{"formula": "InGaZnO4 in the amorphous phase", "case": "O atom (bonded to 1 Ga and 2 Zn at 1.80 to 1.98 Å), no defects, quench #8", "xc": "r2SCAN", "remark": "such values missed their lab check; a learned potential made the glass", "quadrupole coupling C_Q of ¹⁷O [MHz]": 4.54, "field-gradient asymmetry η": 0.67}